* single adatom of Rh at a step of type A (square microfacet) on Cu(111): r2SCAN+rVV10 (remark: the adatom is metastable, as it's lower once it enters or rearranges the surface) energy at the step's foot relative to the terrace -1.164 eV